Calculated properties

Rb2PbCuF6 [I4/m] | r2SCAN+U | electric field gradient V_zz at Cu -24.2 ×10²¹ V/m² | copper electric field gradient (EFG) asymmetry parameter 0.00 | magnitude of the Cu quadrupole coupling constant 129 MHz | highest nuclear quadrupole resonance frequency of copper 64.5 MHz